Relaxed structures from a DFT study of these cases, among others:
- the reaction HBr(g) → HBr(surface, split or whole) on initially bare amorphous InGaZnO4, after adsorbing 0.9 HBr per nm²
- the reaction HBr(g) → HBr(surface, split or whole) on initially bare amorphous InGaZnO4, after adsorbing 1.7 HBr per nm²
- the removal of one surface atom as ZnBr2(g) on initially bare amorphous InGaZnO4, after adsorbing 1.7 HBr per nm²
- the removal of one surface atom as H2O(g) on initially bare amorphous InGaZnO4, after adsorbing 1.7 HBr per nm²
- the reaction HBr(g) → HBr(surface, split or whole) on initially bare amorphous InGaZnO4, after adsorbing 3.4 HBr per nm²
- the removal of one surface atom as GaBr3(g) on initially bare amorphous InGaZnO4, after adsorbing 3.4 HBr per nm²
- the removal of one surface atom as ZnBr2(g) on initially bare amorphous InGaZnO4, after adsorbing 3.4 HBr per nm²
- the removal of one surface atom as H2O(g) on initially bare amorphous InGaZnO4, after adsorbing 3.4 HBr per nm²

They can include metastable forms and reference structures, such as a clean host or a free molecule. Learned potentials proposed many of the starting structures, and made any amorphous part.

The surface at one coverage (BrGa12H7In12O51Zn12), relaxed in r2SCAN+rVV10 with the first 49 atoms held:
95
Lattice="10.829 0 0 0.3179 10.7511 0 0 0 31" pbc="T T F"
H 6.159 1.301 2.038
H 9.985 6.903 2
O 6.706 1.677 2.732
H 1.831 8.44 2.737
O 10.09 6.826 2.95
O 8.868 9.608 3.05
H 6.772 5.285 3.134
O 2.513 8.651 3.381
H 3.297 10.146 3.561
Zn 3.717 7.121 3.902
Zn 6.086 3.032 4.03
O 6.423 4.947 3.963
O 2.601 5.678 4.016
In 7.698 0.346 4.124
Zn 0.766 6.134 4.088
Ga 9.493 8.29 4.071
O 3.888 10.652 4.162
O 5.386 7.717 4.442
O 4.489 2.702 5.114
O 0.259 7.92 5.051
O 1.716 3.176 5.243
Zn 1.709 9.127 5.236
Ga 4.83 9.322 5.173
O 7.258 2.042 5.269
In 2.622 1.39 5.402
H 9.552 5.044 5.396
O 10.501 5.272 5.447
O 6.345 10.305 5.376
O 8.415 7.617 5.45
In 3.377 4.463 5.578
In 6.727 6.307 5.645
O 9.246 10.389 5.787
O 0.994 0.127 5.881
O 3.435 8.629 6.243
In 5.629 1.426 6.6
O 8.09 4.944 6.619
O 4.987 5.459 6.582
Ga 10.218 0.599 6.681
O 9.913 2.411 6.734
Zn 8.079 2.971 6.749
In 10.23 7.105 6.838
In 7.68 9.351 6.783
In 0.573 3.853 6.89
O 3.678 0.929 7.12
O 2.184 5.177 7.183
Zn 4.381 7.154 7.381
O 6.287 7.765 7.385
O 6.467 2.804 7.964
Zn 2.419 8.977 7.968
O 6.54 0.061 8.01
O 0.606 8.422 7.96
O 10.435 5.517 8.201
O 8.825 8.274 8.174
Zn 5.708 4.557 8.266
O 1.48 2.463 8.44
Ga 8.694 5 8.42
O 9.942 0.27 8.499
Ga 2.916 1.265 8.791
O 3.257 7.339 8.929
Ga 7.113 7.52 9.136
Ga 10.198 9.225 9.088
In 2.398 5.444 9.204
O 7.15 5.66 9.161
O 9.01 3.394 9.287
O 2.872 10.267 9.274
In 10.595 1.959 9.604
O 4.273 4.595 9.584
In 6.387 1.128 9.708
O 4.331 1.709 9.923
O 5.797 8.424 10.259
Zn 3.891 8.434 10.455
O 8.368 7.823 10.559
Ga 4.731 3.329 10.832
O 1.271 4.699 10.796
O 10.682 9.626 10.805
O 6.535 2.88 10.944
Zn 1.839 10.316 10.948
O 1.307 1.433 10.994
Ga 8.262 3.394 11.007
O 7.572 10.655 11.235
O 9.422 2.029 11.47
Ga 7.078 8.919 11.531
O 2.495 8.697 11.714
Zn 9.117 0.138 11.83
O 8.861 4.978 11.761
Ga 10.733 5.118 11.948
In 2.014 3.01 12.013
Ga 8.608 6.851 12.133
Zn 0.691 8.389 12.261
O 3.882 3.456 12.407
O 10.467 6.824 12.506
H 10.461 2.977 12.917
O 7.383 7.864 12.991
O 0.31 3.664 13.101
Br 10.526 10.081 13.853

The surface at one coverage (Br2Ga12H8In12O51Zn12), relaxed in r2SCAN+rVV10 with the first 49 atoms held:
97
Lattice="10.829 0 0 0.3179 10.7511 0 0 0 31" pbc="T T F"
H 6.159 1.301 2.038
H 9.985 6.903 2
O 6.706 1.677 2.732
H 1.831 8.44 2.737
O 10.09 6.826 2.95
O 8.868 9.608 3.05
H 6.772 5.285 3.134
O 2.513 8.651 3.381
H 3.297 10.146 3.561
Zn 3.717 7.121 3.902
Zn 6.086 3.032 4.03
O 6.423 4.947 3.963
O 2.601 5.678 4.016
In 7.698 0.346 4.124
Zn 0.766 6.134 4.088
Ga 9.493 8.29 4.071
O 3.888 10.652 4.162
O 5.386 7.717 4.442
O 4.489 2.702 5.114
O 0.259 7.92 5.051
O 1.716 3.176 5.243
Zn 1.709 9.127 5.236
Ga 4.83 9.322 5.173
O 7.258 2.042 5.269
In 2.622 1.39 5.402
H 9.552 5.044 5.396
O 10.501 5.272 5.447
O 6.345 10.305 5.376
O 8.415 7.617 5.45
In 3.377 4.463 5.578
In 6.727 6.307 5.645
O 9.246 10.389 5.787
O 0.994 0.127 5.881
O 3.435 8.629 6.243
In 5.629 1.426 6.6
O 8.09 4.944 6.619
O 4.987 5.459 6.582
Ga 10.218 0.599 6.681
O 9.913 2.411 6.734
Zn 8.079 2.971 6.749
In 10.23 7.105 6.838
In 7.68 9.351 6.783
In 0.573 3.853 6.89
O 3.678 0.929 7.12
O 2.184 5.177 7.183
Zn 4.381 7.154 7.381
O 6.287 7.765 7.385
O 6.467 2.804 7.964
Zn 2.419 8.977 7.968
O 0.562 8.484 7.901
O 6.567 0.088 7.965
O 10.427 5.536 8.209
Zn 5.737 4.583 8.271
O 1.495 2.477 8.428
Ga 8.692 5.004 8.434
O 8.746 8.295 8.375
O 9.948 0.307 8.499
Ga 2.922 1.27 8.796
O 3.223 7.341 8.912
Ga 10.207 9.287 9.075
O 8.982 3.35 9.23
In 2.438 5.421 9.198
O 7.172 5.709 9.177
Ga 7.077 7.563 9.205
O 2.836 10.278 9.271
In 6.414 1.236 9.615
In 10.625 1.986 9.602
O 4.323 4.63 9.6
O 4.34 1.746 9.906
O 5.701 8.575 10.073
Zn 3.828 8.462 10.444
Ga 4.749 3.352 10.849
O 1.329 4.644 10.763
O 10.676 9.615 10.797
O 6.549 2.92 10.939
O 1.34 1.436 10.987
Ga 8.289 3.357 10.986
O 7.975 7.823 11.026
Zn 1.828 10.323 10.968
O 7.657 10.722 11.004
O 9.469 2.022 11.459
Ga 6.779 9.192 11.46
O 8.963 4.942 11.58
O 2.444 8.689 11.712
Zn 9.113 0.135 11.784
Ga 10.793 5.107 11.884
In 2.05 2.987 12.044
Zn 0.645 8.37 12.249
Ga 8.569 6.666 12.304
O 3.908 3.466 12.426
O 10.472 6.791 12.45
H 10.485 2.997 12.917
O 0.343 3.677 13.086
Br 5.652 9.281 13.449
O 7.67 6.423 13.807
Br 10.265 9.933 13.845
H 7.058 7.137 14.017

The surface at one coverage (Br4Ga12H10In12O51Zn12), relaxed in r2SCAN+rVV10 with the first 49 atoms held:
101
Lattice="10.829 0 0 0.3179 10.7511 0 0 0 31" pbc="T T F"
H 6.159 1.301 2.038
H 9.985 6.903 2
O 6.706 1.677 2.732
H 1.831 8.44 2.737
O 10.09 6.826 2.95
O 8.868 9.608 3.05
H 6.772 5.285 3.134
O 2.513 8.651 3.381
H 3.297 10.146 3.561
Zn 3.717 7.121 3.902
Zn 6.086 3.032 4.03
O 6.423 4.947 3.963
O 2.601 5.678 4.016
In 7.698 0.346 4.124
Zn 0.766 6.134 4.088
Ga 9.493 8.29 4.071
O 3.888 10.652 4.162
O 5.386 7.717 4.442
O 4.489 2.702 5.114
O 0.259 7.92 5.051
O 1.716 3.176 5.243
Zn 1.709 9.127 5.236
Ga 4.83 9.322 5.173
O 7.258 2.042 5.269
In 2.622 1.39 5.402
H 9.552 5.044 5.396
O 10.501 5.272 5.447
O 6.345 10.305 5.376
O 8.415 7.617 5.45
In 3.377 4.463 5.578
In 6.727 6.307 5.645
O 9.246 10.389 5.787
O 0.994 0.127 5.881
O 3.435 8.629 6.243
In 5.629 1.426 6.6
O 8.09 4.944 6.619
O 4.987 5.459 6.582
Ga 10.218 0.599 6.681
O 9.913 2.411 6.734
Zn 8.079 2.971 6.749
In 10.23 7.105 6.838
In 7.68 9.351 6.783
In 0.573 3.853 6.89
O 3.678 0.929 7.12
O 2.184 5.177 7.183
Zn 4.381 7.154 7.381
O 6.287 7.765 7.385
O 6.467 2.804 7.964
Zn 2.419 8.977 7.968
O 0.551 8.513 7.901
O 6.567 0.073 7.958
O 1.543 2.353 8.187
O 10.411 5.533 8.205
Zn 5.687 4.582 8.268
Ga 8.689 4.979 8.444
O 9.997 0.349 8.531
O 8.753 8.318 8.451
Ga 2.914 1.215 8.86
O 3.291 7.34 8.9
Ga 7.103 7.546 9.093
Ga 10.242 9.349 9.094
O 8.92 3.282 9.159
O 7.179 5.717 9.203
In 2.297 5.449 9.275
O 3.023 10.137 9.322
In 10.77 2.176 9.523
In 6.531 1.257 9.584
O 4.263 4.637 9.621
O 4.439 1.696 9.872
O 5.975 8.502 10.177
Zn 4.08 8.598 10.181
O 1.051 4.07 10.538
O 1.583 1.317 10.63
Ga 4.787 3.307 10.733
O 1.235 6.642 10.764
O 10.751 9.623 10.864
O 7.828 10.718 10.902
O 6.617 2.924 10.988
Ga 8.399 3.368 10.966
Zn 1.859 10.219 11.028
H 1.789 7.293 11.252
O 9.694 2.129 11.437
O 9.139 4.988 11.352
O 8.266 7.902 11.498
Ga 6.986 9.227 11.556
Ga 0.193 5.372 11.712
O 2.808 8.657 11.7
Zn 9.187 0.352 11.782
In 1.717 2.7 12.148
Zn 10.189 8.408 12.243
O 3.783 3.369 12.293
Ga 8.441 6.325 12.44
H 3.254 8.791 12.548
O 10.222 6.657 12.925
H 4.214 2.941 13.044
O 0.933 4.366 13.145
Br 5.606 9.668 13.342
Br 6.666 5.572 13.648
Br 1.876 0.867 13.901
Br 9.571 10.07 13.945
H 0.557 4.438 14.027

The surface at one coverage (Br7Ga12H13In12O51Zn12), relaxed in r2SCAN+rVV10 with the first 49 atoms held:
107
Lattice="10.829 0 0 0.3179 10.7511 0 0 0 31" pbc="T T F"
H 6.159 1.301 2.038
H 9.985 6.903 2
O 6.706 1.677 2.732
H 1.831 8.44 2.737
O 10.09 6.826 2.95
O 8.868 9.608 3.05
H 6.772 5.285 3.134
O 2.513 8.651 3.381
H 3.297 10.146 3.561
Zn 3.717 7.121 3.902
Zn 6.086 3.032 4.03
O 6.423 4.947 3.963
O 2.601 5.678 4.016
In 7.698 0.346 4.124
Zn 0.766 6.134 4.088
Ga 9.493 8.29 4.071
O 3.888 10.652 4.162
O 5.386 7.717 4.442
O 4.489 2.702 5.114
O 0.259 7.92 5.051
O 1.716 3.176 5.243
Zn 1.709 9.127 5.236
Ga 4.83 9.322 5.173
O 7.258 2.042 5.269
In 2.622 1.39 5.402
H 9.552 5.044 5.396
O 10.501 5.272 5.447
O 6.345 10.305 5.376
O 8.415 7.617 5.45
In 3.377 4.463 5.578
In 6.727 6.307 5.645
O 9.246 10.389 5.787
O 0.994 0.127 5.881
O 3.435 8.629 6.243
In 5.629 1.426 6.6
O 8.09 4.944 6.619
O 4.987 5.459 6.582
Ga 10.218 0.599 6.681
O 9.913 2.411 6.734
Zn 8.079 2.971 6.749
In 10.23 7.105 6.838
In 7.68 9.351 6.783
In 0.573 3.853 6.89
O 3.678 0.929 7.12
O 2.184 5.177 7.183
Zn 4.381 7.154 7.381
O 6.287 7.765 7.385
O 6.467 2.804 7.964
Zn 2.419 8.977 7.968
O 0.57 8.475 7.83
O 6.666 0.134 7.989
Zn 5.824 4.604 8.189
O 10.437 5.451 8.219
O 8.794 8.277 8.417
O 9.823 0.319 8.53
O 1.492 2.575 8.457
Ga 2.776 1.259 8.676
Ga 8.853 4.832 8.906
O 3.277 7.377 8.946
Ga 7.17 7.456 9.018
Ga 10.307 9.302 9.049
O 2.26 10.467 9.121
O 8.906 2.948 9.235
In 2.449 5.364 9.235
O 7.194 5.646 9.178
In 7.315 1.46 9.431
O 4.28 4.382 9.408
In 10.678 1.979 9.632
O 4.169 1.527 9.953
O 6.084 8.378 10.156
Zn 4.161 8.231 10.484
H 4.085 0.745 10.566
Ga 4.801 3.196 10.662
O 10.942 9.4 10.739
O 6.598 2.984 10.824
O 1.327 4.568 10.799
O 9.173 5.052 10.83
O 7.472 0.095 11.033
Zn 1.847 10.372 11.104
O 1.014 1.516 11.235
O 3.814 10 11.272
O 8.471 8.021 11.465
Ga 7 9.265 11.466
Ga 7.93 3.922 11.698
Ga 10.747 5.404 11.673
H 8.187 7.185 11.896
O 9.013 2.44 12.135
Br 3.622 6.527 12.132
O 3.877 3.293 12.238
Ga 10.133 8.655 12.189
H 4.087 9.932 12.203
In 1.763 3.018 12.436
O 10.957 7.035 12.452
Zn 7.95 0.857 12.791
H 9.682 2.767 12.765
H 4.36 2.936 13.009
O 10.866 4.161 13.102
Br 7.146 5.455 13.238
O 9.388 9.981 13.276
Br 5.995 9.105 13.526
Zn 1.755 7.196 13.605
Br 1.669 9.589 13.675
H 0.238 4.555 13.98
H 9.876 10.079 14.103
Br 6.415 1.867 14.206
Br 2.181 2.091 14.719
Br 1.559 5.851 15.448

The surface at one coverage (Br7Ga12H13In12O51Zn12), relaxed in r2SCAN+rVV10 with the first 49 atoms held:
107
Lattice="10.829 0 0 0.3179 10.7511 0 0 0 31" pbc="T T F"
H 6.159 1.301 2.038
H 9.985 6.903 2
O 6.706 1.677 2.732
H 1.831 8.44 2.737
O 10.09 6.826 2.95
O 8.868 9.608 3.05
H 6.772 5.285 3.134
O 2.513 8.651 3.381
H 3.297 10.146 3.561
Zn 3.717 7.121 3.902
Zn 6.086 3.032 4.03
O 6.423 4.947 3.963
O 2.601 5.678 4.016
In 7.698 0.346 4.124
Zn 0.766 6.134 4.088
Ga 9.493 8.29 4.071
O 3.888 10.652 4.162
O 5.386 7.717 4.442
O 4.489 2.702 5.114
O 0.259 7.92 5.051
O 1.716 3.176 5.243
Zn 1.709 9.127 5.236
Ga 4.83 9.322 5.173
O 7.258 2.042 5.269
In 2.622 1.39 5.402
H 9.552 5.044 5.396
O 10.501 5.272 5.447
O 6.345 10.305 5.376
O 8.415 7.617 5.45
In 3.377 4.463 5.578
In 6.727 6.307 5.645
O 9.246 10.389 5.787
O 0.994 0.127 5.881
O 3.435 8.629 6.243
In 5.629 1.426 6.6
O 8.09 4.944 6.619
O 4.987 5.459 6.582
Ga 10.218 0.599 6.681
O 9.913 2.411 6.734
Zn 8.079 2.971 6.749
In 10.23 7.105 6.838
In 7.68 9.351 6.783
In 0.573 3.853 6.89
O 3.678 0.929 7.12
O 2.184 5.177 7.183
Zn 4.381 7.154 7.381
O 6.287 7.765 7.385
O 6.467 2.804 7.964
Zn 2.419 8.977 7.968
O 0.554 8.573 7.767
O 6.564 0.079 7.978
O 10.407 5.494 8.154
O 1.518 2.339 8.309
Zn 5.69 4.58 8.262
Ga 8.691 4.973 8.427
O 8.761 8.309 8.432
O 9.993 0.37 8.559
Ga 2.936 1.22 8.827
O 3.315 7.382 8.921
Ga 10.266 9.345 9.04
Ga 7.104 7.559 9.083
O 7.195 5.73 9.196
O 8.937 3.363 9.324
In 2.283 5.436 9.267
O 2.989 10.174 9.348
O 4.204 4.606 9.504
In 6.49 1.281 9.607
In 10.736 2.182 9.667
O 4.373 1.722 9.918
Zn 4.139 8.614 10.187
O 6.077 8.623 10.175
O 0.959 6.518 10.46
H 0.867 7.495 10.503
O 1.03 4.008 10.643
O 11.019 9.083 10.659
Ga 4.698 3.38 10.751
O 1.29 1.256 10.947
O 6.521 3.003 10.899
Zn 1.779 10.148 11.008
O 7.496 0.142 11.05
Ga 8.218 3.618 11.056
O 9.42 2.247 11.625
O 9.001 5.192 11.58
Ga 7.065 9.298 11.593
Ga 10.942 5.336 11.682
O 8.354 7.975 11.689
O 3.664 3.575 12.239
In 1.794 2.664 12.337
Br 5.706 5.983 12.313
Zn 10.164 8.531 12.288
H 9.917 2.67 12.359
Br 3.105 8.687 12.361
Ga 7.973 6.399 12.587
Zn 8.13 0.929 12.723
O 10.91 6.819 12.891
O 0.272 3.961 13.091
H 4.098 3.637 13.168
Br 6.225 9.915 13.653
H 10.592 6.62 13.784
Br 10.122 10.305 13.855
H 10.935 4.091 14.032
Br 7.656 2.809 14.089
Br 2.175 1.381 14.486
H 5.476 3.465 14.645
O 4.527 3.677 14.619
Br 8.447 6.458 14.855
H 4.073 2.904 14.992

The surface at one coverage (Br9Ga12H15In12O51Zn12), relaxed in r2SCAN+rVV10 with the first 49 atoms held:
111
Lattice="10.829 0 0 0.3179 10.7511 0 0 0 31" pbc="T T F"
H 6.159 1.301 2.038
H 9.985 6.903 2
O 6.706 1.677 2.732
H 1.831 8.44 2.737
O 10.09 6.826 2.95
O 8.868 9.608 3.05
H 6.772 5.285 3.134
O 2.513 8.651 3.381
H 3.297 10.146 3.561
Zn 3.717 7.121 3.902
Zn 6.086 3.032 4.03
O 6.423 4.947 3.963
O 2.601 5.678 4.016
In 7.698 0.346 4.124
Zn 0.766 6.134 4.088
Ga 9.493 8.29 4.071
O 3.888 10.652 4.162
O 5.386 7.717 4.442
O 4.489 2.702 5.114
O 0.259 7.92 5.051
O 1.716 3.176 5.243
Zn 1.709 9.127 5.236
Ga 4.83 9.322 5.173
O 7.258 2.042 5.269
In 2.622 1.39 5.402
H 9.552 5.044 5.396
O 10.501 5.272 5.447
O 6.345 10.305 5.376
O 8.415 7.617 5.45
In 3.377 4.463 5.578
In 6.727 6.307 5.645
O 9.246 10.389 5.787
O 0.994 0.127 5.881
O 3.435 8.629 6.243
In 5.629 1.426 6.6
O 8.09 4.944 6.619
O 4.987 5.459 6.582
Ga 10.218 0.599 6.681
O 9.913 2.411 6.734
Zn 8.079 2.971 6.749
In 10.23 7.105 6.838
In 7.68 9.351 6.783
In 0.573 3.853 6.89
O 3.678 0.929 7.12
O 2.184 5.177 7.183
Zn 4.381 7.154 7.381
O 6.287 7.765 7.385
O 6.467 2.804 7.964
Zn 2.419 8.977 7.968
O 0.515 8.605 7.719
O 6.544 0.073 8.153
O 10.391 5.529 8.178
Zn 5.732 4.58 8.306
O 8.76 8.302 8.388
O 9.513 0.359 8.477
O 1.491 2.678 8.502
Ga 8.7 4.928 8.463
Ga 2.682 1.276 8.666
H 6.234 10.384 8.756
O 3.263 7.345 8.925
Ga 10.288 9.397 9.031
O 2.118 10.5 9.001
O 9.016 3.255 9.148
Ga 7.19 7.501 9.094
O 7.193 5.684 9.195
In 2.445 5.322 9.256
In 7.741 1.548 9.444
O 4.243 4.27 9.489
O 4.144 1.39 9.865
In 10.86 2.746 10.061
O 6.069 8.546 10.092
H 3.993 0.599 10.464
O 0.94 4.628 10.521
Zn 4.173 8.176 10.464
Ga 4.758 2.993 10.723
O 10.984 9.233 10.67
O 6.583 2.732 10.804
O 7.93 10.597 10.802
Zn 1.736 10.288 11.011
O 3.71 9.937 11.116
O 1.229 1.492 11.227
O 9.212 2.128 11.415
O 8.286 7.7 11.473
H 8.17 0.132 11.557
Ga 7.073 9.117 11.574
H 1.973 1.939 11.669
Ga 7.819 3.437 12.049
O 9.179 4.841 11.975
Br 3.566 6.43 12.046
H 9.487 1.536 12.143
Ga 0.176 5.219 12.094
H 3.969 9.927 12.055
O 3.622 3.046 12.151
O 6.638 5.138 12.198
Zn 10.094 8.483 12.187
Ga 8.093 6.249 12.606
O 0.265 6.909 12.689
H 2.017 3.83 12.761
H 3.998 2.766 13.001
H 6.044 5.046 12.956
O 1.193 4.102 13.228
Br 5.809 9.358 13.458
Zn 1.845 7.467 13.602
Br 9.36 10.253 13.562
Br 2.044 9.794 13.751
Br 7.226 2.635 14.132
Br 8.278 6.675 14.829
In 1.518 3.946 15.322
Br 3.523 2.497 15.448
Br 2.287 6.405 15.745
Br 10.236 3.441 16.419

The surface at one coverage (Br9Ga12H15In12O51Zn12), relaxed in r2SCAN+rVV10 with the first 49 atoms held:
111
Lattice="10.829 0 0 0.3179 10.7511 0 0 0 31" pbc="T T F"
H 6.159 1.301 2.038
H 9.985 6.903 2
O 6.706 1.677 2.732
H 1.831 8.44 2.737
O 10.09 6.826 2.95
O 8.868 9.608 3.05
H 6.772 5.285 3.134
O 2.513 8.651 3.381
H 3.297 10.146 3.561
Zn 3.717 7.121 3.902
Zn 6.086 3.032 4.03
O 6.423 4.947 3.963
O 2.601 5.678 4.016
In 7.698 0.346 4.124
Zn 0.766 6.134 4.088
Ga 9.493 8.29 4.071
O 3.888 10.652 4.162
O 5.386 7.717 4.442
O 4.489 2.702 5.114
O 0.259 7.92 5.051
O 1.716 3.176 5.243
Zn 1.709 9.127 5.236
Ga 4.83 9.322 5.173
O 7.258 2.042 5.269
In 2.622 1.39 5.402
H 9.552 5.044 5.396
O 10.501 5.272 5.447
O 6.345 10.305 5.376
O 8.415 7.617 5.45
In 3.377 4.463 5.578
In 6.727 6.307 5.645
O 9.246 10.389 5.787
O 0.994 0.127 5.881
O 3.435 8.629 6.243
In 5.629 1.426 6.6
O 8.09 4.944 6.619
O 4.987 5.459 6.582
Ga 10.218 0.599 6.681
O 9.913 2.411 6.734
Zn 8.079 2.971 6.749
In 10.23 7.105 6.838
In 7.68 9.351 6.783
In 0.573 3.853 6.89
O 3.678 0.929 7.12
O 2.184 5.177 7.183
Zn 4.381 7.154 7.381
O 6.287 7.765 7.385
O 6.467 2.804 7.964
Zn 2.419 8.977 7.968
O 0.597 8.497 7.85
O 6.571 0.086 7.985
O 10.427 5.534 8.155
O 8.817 8.285 8.24
Zn 5.713 4.565 8.294
O 1.43 2.345 8.432
Ga 8.692 5.05 8.393
O 9.96 0.287 8.55
Ga 2.867 1.19 8.816
O 3.278 7.385 8.878
Ga 10.232 9.258 9.034
In 2.43 5.512 9.212
O 7.162 5.689 9.191
Ga 7.185 7.558 9.169
O 8.945 3.484 9.307
O 2.871 10.173 9.437
In 6.402 1.204 9.649
O 4.253 4.584 9.592
In 10.541 2.049 9.674
O 4.298 1.664 9.898
O 5.953 8.634 10.118
Zn 4.084 8.644 10.186
O 8.327 7.77 10.718
Ga 4.587 3.265 10.809
O 10.904 9.185 10.761
O 6.434 2.935 10.885
O 1.106 1.22 11.003
Ga 8.138 3.601 10.983
Br 0.827 4.755 10.997
O 7.687 10.739 11.12
H 10.77 8.32 11.194
Zn 1.852 10.081 11.276
O 9.213 2.132 11.399
Ga 7.032 9.048 11.58
H 1.039 1.631 11.878
Br 2.842 7.831 12.041
H 10.117 9.83 12.193
O 8.304 4.894 12.289
Ga 8.466 6.738 12.253
Ga 8.402 0.863 12.415
Br 3.676 3.417 12.912
O 10.071 7.387 12.953
O 7.203 7.862 13.003
O 9.732 10.212 13.007
Br 5.396 10.353 13.248
O 2.127 10.701 13.241
H 10.697 6.734 13.294
H 3.084 10.724 13.422
O 7.571 1.961 13.653
H 1.766 10.097 13.94
H 6.705 1.651 13.955
H 5.581 3.894 14.106
In 8.427 3.907 14.241
Br 10.657 2.755 14.358
Zn 9.876 8.825 14.453
O 6.287 4.162 14.727
Zn 6.349 8.334 14.668
H 5.996 5.033 15.097
Br 1.117 8.647 15.478
Br 4.801 6.919 15.59
Br 8.769 5.951 15.678
Br 8.057 9.571 15.864

The surface at one coverage (Br14Ga12H20In12O51Zn12), relaxed in r2SCAN+rVV10 with the first 49 atoms held:
121
Lattice="10.829 0 0 0.3179 10.7511 0 0 0 31" pbc="T T F"
H 6.159 1.301 2.038
H 9.985 6.903 2
O 6.706 1.677 2.732
H 1.831 8.44 2.737
O 10.09 6.826 2.95
O 8.868 9.608 3.05
H 6.772 5.285 3.134
O 2.513 8.651 3.381
H 3.297 10.146 3.561
Zn 3.717 7.121 3.902
Zn 6.086 3.032 4.03
O 6.423 4.947 3.963
O 2.601 5.678 4.016
In 7.698 0.346 4.124
Zn 0.766 6.134 4.088
Ga 9.493 8.29 4.071
O 3.888 10.652 4.162
O 5.386 7.717 4.442
O 4.489 2.702 5.114
O 0.259 7.92 5.051
O 1.716 3.176 5.243
Zn 1.709 9.127 5.236
Ga 4.83 9.322 5.173
O 7.258 2.042 5.269
In 2.622 1.39 5.402
H 9.552 5.044 5.396
O 10.501 5.272 5.447
O 6.345 10.305 5.376
O 8.415 7.617 5.45
In 3.377 4.463 5.578
In 6.727 6.307 5.645
O 9.246 10.389 5.787
O 0.994 0.127 5.881
O 3.435 8.629 6.243
In 5.629 1.426 6.6
O 8.09 4.944 6.619
O 4.987 5.459 6.582
Ga 10.218 0.599 6.681
O 9.913 2.411 6.734
Zn 8.079 2.971 6.749
In 10.23 7.105 6.838
In 7.68 9.351 6.783
In 0.573 3.853 6.89
O 3.678 0.929 7.12
O 2.184 5.177 7.183
Zn 4.381 7.154 7.381
O 6.287 7.765 7.385
O 6.467 2.804 7.964
Zn 2.419 8.977 7.968
O 0.587 8.487 7.846
O 6.533 0.079 7.946
O 10.411 5.509 8.135
Zn 5.733 4.575 8.324
O 8.756 8.281 8.36
O 9.989 0.295 8.535
O 1.414 2.528 8.542
Ga 8.704 4.976 8.457
Ga 2.885 1.398 8.747
O 3.373 7.395 8.975
Ga 10.244 9.282 9.037
Ga 7.109 7.568 9.088
In 2.434 5.497 9.192
O 7.202 5.742 9.187
O 2.564 10.45 9.171
O 8.977 3.478 9.486
O 4.205 4.47 9.508
In 6.37 1.244 9.587
In 10.565 1.98 9.777
O 4.293 1.689 9.885
H 2.328 10.335 10.108
O 6.094 8.645 10.162
Zn 4.38 7.854 10.679
O 7.94 10.681 10.703
O 10.356 8.81 10.767
O 6.444 2.901 10.887
Ga 4.612 3.297 10.875
Br 0.828 5.013 11.027
H 0.418 8.618 11.115
H 8.272 0.543 11.191
Ga 8.197 3.32 11.209
O 0.975 1.127 11.265
H 9.227 8.088 11.3
O 9.201 1.794 11.451
O 8.26 7.727 11.497
H 1.728 1.651 11.586
Ga 7.14 9.284 11.615
Br 5.513 6.01 11.976
Br 2.505 8.518 11.951
O 8.531 4.574 12.551
Br 3.449 3.037 12.833
Ga 8.204 6.373 12.799
Zn 10.537 1.013 12.882
Br 5.699 9.883 13.254
O 10.012 6.856 13.382
H 2.312 10.542 13.433
H 1.731 5.185 13.624
H 10.124 7.795 13.661
Br 9.456 9.978 13.721
H 10.691 6.264 13.821
O 1.479 0.488 13.864
O 10.365 2.674 14.005
H 0.283 3.296 14.049
Ga 8.778 3.565 14.211
O 0.993 5.155 14.251
H 6.414 7.046 14.292
Br 6.919 2.302 14.402
O 7.367 6.855 14.37
H 1.737 0.456 14.806
H 1.421 5.085 15.136
Br 4.031 7.178 15.128
O 9.012 4.88 15.474
H 9.881 4.854 15.901
In 7.979 6.648 16.426
Br 3.379 0.31 16.485
Br 2.414 4.077 16.944
Zn 4.44 8.915 16.875
Br 6.912 8.966 17.032
Br 10.303 7.208 17.146
Zn 3.938 5.803 17.174
Br 6.305 4.995 17.488
Br 3.624 7.599 18.756
